{"formula": "reaction RhCp(CO)2* → Rh(CO)2* + (Cp)* on Rh(211) precovered with 7.9 O per nm²", "case": "1.78 nm² cell", "xc": "harmonic transition-state theory on RPBE//rev-vdW-DF2", "remark": "the layer rearranges into a higher form than its reference, and a lower one may exist; may be too fast, as any rise to the separated fragments isn't counted", "log10 of the unblocked reaction probability per gas-surface encounter at 300 °C (no blocking by the layer)": -16.4}
{"formula": "Si₂H₆* → SiH₃SiH₂* + H* on Ir(211) with 1.6 hfac ligands per nm² preadsorbed", "case": "1.82 nm² cell, hfac: hexafluoroacetylacetonate", "xc": "harmonic transition-state theory on rev-vdW-DF2", "remark": "this method missed its lab check on clean surfaces' barriers; any barrier to entering the layer is left out", "log10 of the unblocked reaction probability per gas-surface encounter at 300 °C (no blocking by the layer)": -2.7}